DFT results

crystal & space group & system & method & remark & result \\
\hline
3C-silicon carbide & - & Pd_Si center, [defect] = 1×10²⁰ cm⁻³, q = +2, ignoring scattering from mobile carriers & r2SCAN + T-matrix and Boltzmann transport & this method missed its lab check on dopants that give free carriers; may not be converged in the phonon mesh & κ_L (300 K, defect mass perturbation only) 220 W/(m K) \\
beta-gallium oxide & C2/m, no. 12 & F_O center, O site (CN = 3, two octahedral Ga neighbors), defect charge +1, defect density 1e20 cm^-3, carrier scattering of phonons excluded, mean over crystal directions & HSE06 (partly with r2SCAN force constants) + T-matrix and Boltzmann transport & the same calculation in r2SCAN missed its lab check on dopants that give free carriers; the defect's scattering is probably a little low & phonon thermal conductivity at 300 K with mean free paths limited to 20 nm by boundary scattering 5.32 W/(m K); phonon thermal conductivity at 300 K with mean free paths limited to 100 nm by boundary scattering 8.46 W/(m K); phonon thermal conductivity at 300 K with mean free paths limited to 1000 nm by boundary scattering 12.7 W/(m K) \\
InAs (indium arsenide) & - & Zn_In center, [defect] = 1×10²⁰ cm⁻³, q = -1, ignoring scattering from mobile carriers & HSE06 (partly with r2SCAN force constants) + T-matrix and Boltzmann transport & the same calculation in r2SCAN missed its lab check on dopants that give free carriers; the defect's scattering is probably a little low; the change in the bonds probably reaches beyond the atoms calculated & phonon thermal conductivity at 300 K with mean free paths limited to 20 nm by boundary scattering 3.26 W/(m K); phonon thermal conductivity at 300 K with mean free paths limited to 100 nm by boundary scattering 7.29 W/(m K); phonon thermal conductivity at 300 K with mean free paths limited to 1000 nm by boundary scattering 15.3 W/(m K) \\
ZnInGaO₄ (indium gallium zinc oxide) & R3m, no. 160 & Ge_In center, orientationally averaged, ordered configuration, 1×10²⁰ cm⁻³ defects in the +1 charge state, without scattering by free carriers & PBEsol (partly with r2SCAN force constants) + T-matrix and Boltzmann transport & the same calculation in r2SCAN missed its lab check on dopants that give free carriers; the defect's scattering is probably a little low; the real, disordered material conducts heat much less well & phonon thermal conductivity at 300 K with mean free paths limited to 20 nm by boundary scattering 5.08 W/(m K); phonon thermal conductivity at 300 K with mean free paths limited to 100 nm by boundary scattering 8.92 W/(m K); phonon thermal conductivity at 300 K with mean free paths limited to 1000 nm by boundary scattering 15.2 W/(m K) \\
C & Fd-3m & interstitial As, charge +1, 2 unpaired electrons, no free-carrier scattering, 1e20 defects/cm³ & r2SCAN + T-matrix and Boltzmann transport & this method missed its lab check on dopants that give free carriers; leaves out scattering by the defect's spin or reorientation & phonon thermal conductivity at 300 K with mean free paths limited to 20 nm by boundary scattering 56.3 W/(m K); phonon thermal conductivity at 300 K with mean free paths limited to 100 nm by boundary scattering 130 W/(m K); phonon thermal conductivity at 300 K with mean free paths limited to 1000 nm by boundary scattering 209 W/(m K) \\
Ge (germanium) & - & Mo_Ge center, defect conc. 1E20/cm³, zero charge, 2 unpaired e⁻ & HSE06 (partly with r2SCAN force constants) + T-matrix and Boltzmann transport & the same calculation in r2SCAN missed its lab check; leaves out scattering by the defect's spin or reorientation; from a small supercell, whose images affect the defect strongly & phonon thermal conductivity at 300 K with mean free paths limited to 20 nm by boundary scattering 6.98 W/(m K); phonon thermal conductivity at 300 K with mean free paths limited to 100 nm by boundary scattering 13.5 W/(m K); phonon thermal conductivity at 300 K with mean free paths limited to 1000 nm by boundary scattering 23.4 W/(m K) \\
corundum (alumina) & - & Ga_Al center, 1E20 defects/cm3 of charge -2, Ga relaxes away from the ideal site, no phonon scattering by carriers, direction-averaged & r2SCAN + T-matrix and Boltzmann transport & this method missed its lab check on dopants that give free carriers; the defect's scattering is probably a little low; may not be converged in the phonon mesh & phonon thermal conductivity at 300 K with mean free paths limited to 20 nm by boundary scattering 10.1 W/(m K); phonon thermal conductivity at 300 K with mean free paths limited to 100 nm by boundary scattering 15.2 W/(m K); phonon thermal conductivity at 300 K with mean free paths limited to 1000 nm by boundary scattering 21.8 W/(m K) \\
GaAs (gallium arsenide) & - & Ge_As center, [defect] = 1×10²⁰ cm⁻³, q = -1, ignoring scattering from mobile carriers & r2SCAN + T-matrix and Boltzmann transport & this method missed its lab check on dopants that give free carriers; the change in the bonds probably reaches beyond the atoms calculated & κ_L (300 K, defect mass perturbation only) 42.6 W/(m K) \\
wurtzite AlN & P63mc & Sn on Al's site, charge -1, no free-carrier scattering, averaged over directions & PBEsol (partly with r2SCAN force constants) + T-matrix and Boltzmann transport & the same calculation in r2SCAN missed its lab check on dopants that give free carriers; the defect's scattering is probably a little low & lattice thermal conductivity (LTC) with 1 × 10^17 defects/cm^3 at T = 300 K 309 W/(m K); k_L (300 K, defect conc. 1e18 cm⁻³) 290 W/(m K); 300 K lattice thermal conductivity at a defect density of 1E19 cm-3 216 W/(m K); κ_L at 300 K with 1 × 10²⁰ defects/cm³ 86.9 W/(m K) \\
zinc-blende boron arsenide & - & N_As center, zero net charge & PBEsol (partly with r2SCAN force constants) + T-matrix and Boltzmann transport & the same calculation in r2SCAN missed its lab check & lattice thermal conductivity (LTC) with 1 × 10^17 defects/cm^3 at T = 300 K 1240 W/(m K); k_L (300 K, defect conc. 1e18 cm⁻³) 1120 W/(m K); 300 K lattice thermal conductivity at a defect density of 1E19 cm-3 633 W/(m K); κ_L at 300 K with 1 × 10²⁰ defects/cm³ 215 W/(m K); phonon thermal conductivity at 300 K and a defect density of 1 × 10²¹ cm⁻³ 80.2 W/(m K) \\
bixbyite In$_2$O$_3$ & Ia-3, no. 206 & Er dopant on an In site, 1 × 10²⁰ cm⁻³ neutral defects on C2 indium sites & r2SCAN + T-matrix and Boltzmann transport & this method missed its lab check & phonon thermal conductivity at 300 K with mean free paths limited to 20 nm by boundary scattering 3.70 W/(m K); phonon thermal conductivity at 300 K with mean free paths limited to 100 nm by boundary scattering 6.14 W/(m K); phonon thermal conductivity at 300 K with mean free paths limited to 1000 nm by boundary scattering 10.3 W/(m K) \\
GaN (gallium nitride) & - & Bᵢ center, q = +3, w/o free-carrier scattering, directional avg. & HSE06 (partly with r2SCAN force constants) + T-matrix and Boltzmann transport & the same calculation in r2SCAN missed its lab check on dopants that give free carriers; the defect's scattering is probably a little low; from a small supercell, whose images affect the defect strongly & lattice thermal conductivity (LTC) with 1 × 10^17 defects/cm^3 at T = 300 K 237 W/(m K); k_L (300 K, defect conc. 1e18 cm⁻³) 222 W/(m K); 300 K lattice thermal conductivity at a defect density of 1E19 cm-3 161 W/(m K); κ_L at 300 K with 1 × 10²⁰ defects/cm³ 69.0 W/(m K) \\
AlSb & F-43m & Cu on Al's site, charge -2, no free-carrier scattering, 1e20 defects/cm³ & PBEsol (partly with r2SCAN force constants) + T-matrix and Boltzmann transport & the same calculation in r2SCAN missed its lab check on dopants that give free carriers; the defect's scattering is probably a little low & phonon thermal conductivity at 300 K with mean free paths limited to 20 nm by boundary scattering 3.99 W/(m K); phonon thermal conductivity at 300 K with mean free paths limited to 100 nm by boundary scattering 8.58 W/(m K); phonon thermal conductivity at 300 K with mean free paths limited to 1000 nm by boundary scattering 17.1 W/(m K) \\
zinc-blende BP & F-43m & Mg on B's site, charge -1, no free-carrier scattering & r2SCAN + T-matrix and Boltzmann transport & this method missed its lab check on dopants that give free carriers & lattice thermal conductivity (LTC) with 1 × 10^17 defects/cm^3 at T = 300 K 469 W/(m K); k_L (300 K, defect conc. 1e18 cm⁻³) 443 W/(m K); 300 K lattice thermal conductivity at a defect density of 1E19 cm-3 336 W/(m K); κ_L at 300 K with 1 × 10²⁰ defects/cm³ 166 W/(m K); phonon thermal conductivity at 300 K and a defect density of 1 × 10²¹ cm⁻³ 60.3 W/(m K) \\
BN & F-43m & H on N's site, charge +1, 1 unpaired electron, no free-carrier scattering & HSE06 (partly with r2SCAN force constants) + T-matrix and Boltzmann transport & the same calculation in r2SCAN missed its lab check on dopants that give free carriers; the defect's scattering is probably a little low; leaves out scattering by the defect's spin or reorientation; from a small supercell, whose images affect the defect strongly & lattice thermal conductivity (LTC) with 1 × 10^17 defects/cm^3 at T = 300 K 899 W/(m K); k_L (300 K, defect conc. 1e18 cm⁻³) 856 W/(m K); 300 K lattice thermal conductivity at a defect density of 1E19 cm-3 650 W/(m K); κ_L at 300 K with 1 × 10²⁰ defects/cm³ 292 W/(m K); phonon thermal conductivity at 300 K and a defect density of 1 × 10²¹ cm⁻³ 92.4 W/(m K) \\
Si (silicon) & - & Crᵢ center, charge state +1, 5 unpaired electrons, free-carrier scattering neglected, defect concentration 1 × 10²⁰ cm⁻³ & HSE06 (partly with r2SCAN force constants) + T-matrix and Boltzmann transport & the same calculation in r2SCAN missed its lab check on dopants that give free carriers; leaves out scattering by the defect's spin or reorientation & phonon thermal conductivity at 300 K with mean free paths limited to 20 nm by boundary scattering 13.2 W/(m K); phonon thermal conductivity at 300 K with mean free paths limited to 100 nm by boundary scattering 25.3 W/(m K); phonon thermal conductivity at 300 K with mean free paths limited to 1000 nm by boundary scattering 42.3 W/(m K) \\
β-Si3N4 & P63/m & As on Si's site, charge -1, As relaxed off the site, like an interstitial beside a vacancy, no free-carrier scattering, 1e20 defects/cm³, averaged over directions & HSE06 (partly with r2SCAN force constants) + T-matrix and Boltzmann transport & the same calculation in r2SCAN missed its lab check on dopants that give free carriers; the defect's scattering is probably a little low; may not be converged in the phonon mesh; this method makes the pure crystal's conductivity far too high & κ_L (300 K, defect IFC perturbation only) 106 W/(m K) \\
zinc-blende GeSi & - & Nᵢ center, modeled as ordered, q = -1 defects at 1E20/cm³, no phonon scattering by electrons or holes & HSE06 (partly with r2SCAN force constants) + T-matrix and Boltzmann transport & the same calculation in r2SCAN missed its lab check on dopants that give free carriers; from a small supercell, whose images affect the defect strongly; the real, disordered material conducts heat much less well & phonon thermal conductivity at 300 K with mean free paths limited to 20 nm by boundary scattering 7.89 W/(m K); phonon thermal conductivity at 300 K with mean free paths limited to 100 nm by boundary scattering 15.9 W/(m K); phonon thermal conductivity at 300 K with mean free paths limited to 1000 nm by boundary scattering 27.9 W/(m K) \\
InP (indium phosphide) & - & Niᵢ center, zero net charge & r2SCAN + T-matrix and Boltzmann transport & this method missed its lab check & lattice thermal conductivity (LTC) with 1 × 10^17 defects/cm^3 at T = 300 K 63.4 W/(m K); k_L (300 K, defect conc. 1e18 cm⁻³) 57.6 W/(m K); 300 K lattice thermal conductivity at a defect density of 1E19 cm-3 39.5 W/(m K); κ_L at 300 K with 1 × 10²⁰ defects/cm³ 20.2 W/(m K); phonon thermal conductivity at 300 K and a defect density of 1 × 10²¹ cm⁻³ 9.95 W/(m K) \\
wurtzite beryllium oxide & - & Ge_Be center, defect charge +2, conc. 1E20 cm-3, w/o free-carrier scattering, directional avg. & HSE06 (partly with r2SCAN force constants) + T-matrix and Boltzmann transport & the same calculation in r2SCAN missed its lab check on dopants that give free carriers; the defect's scattering is probably a little low & κ_L (300 K, defect IFC perturbation only) 238 W/(m K) \\
zinc-blende aluminum phosphide & - & N_P center, 1 × 10²⁰ neutral defects per cubic centimeter & HSE06 (partly with r2SCAN force constants) + T-matrix and Boltzmann transport & the same calculation in r2SCAN missed its lab check & phonon thermal conductivity at 300 K with mean free paths limited to 20 nm by boundary scattering 11.3 W/(m K); phonon thermal conductivity at 300 K with mean free paths limited to 100 nm by boundary scattering 24.8 W/(m K); phonon thermal conductivity at 300 K with mean free paths limited to 1000 nm by boundary scattering 48.2 W/(m K) \\
MgO (magnesium oxide) & - & B_O center, charge state +3, off-site B (interstitial–vacancy-like), free-carrier scattering neglected, defect concentration 1×10²⁰ cm⁻³ & PBEsol (partly with r2SCAN force constants) + T-matrix and Boltzmann transport & the same calculation in r2SCAN missed its lab check on dopants that give free carriers; the defect's scattering is probably a little low & κ_L (300 K, defect IFC perturbation only) 34.2 W/(m K) \\
tetragonal germanium dioxide & - & Cl_O center, defect charge +1, conc. 1E20 cm-3, w/o free-carrier scattering, directional avg. & HSE06 (partly with r2SCAN force constants) + T-matrix and Boltzmann transport & the same calculation in r2SCAN missed its lab check on dopants that give free carriers; rough, as an atom is too loosely held to be harmonic & κ_L (300 K, defect mass perturbation only) 50.9 W/(m K) \\
AlAs (aluminum arsenide) & - & Feᵢ center, defect conc. 1E20/cm³, zero charge, 2 unpaired e⁻ & PBEsol (partly with r2SCAN force constants) + T-matrix and Boltzmann transport & the same calculation in r2SCAN missed its lab check; leaves out scattering by the defect's spin or reorientation & lattice thermal conductivity at 300 K with defect scattering from force-constant changes only (defect mass neglected) 49.6 W/(m K) \\